Compound, Space group, System, Functional, Remark, Result
A15 PdV3, -, (1 0 0) face, "the study of a molecule's splitting in DFT (r2SCAN, on a path from the gas that only a learned potential relaxed)", on the V2Pd side of (100), DFT-r2SCAN reaction barrier for H2S dissociation starting from the free molecule and clean surface 0.00 eV
Y3GaS6, Cmc21, (021) surface, r²SCAN, -, E_surf 0.6 J/m^2
Ca2Pt6Ge, C2/m, -, "r2SCAN, from the Fermi surface", -, ⟨ħω_p⟩ 3.48 eV
Ru2SiB2, #65, -, r²SCAN, -, formation energy per atom -0.1 eV/atom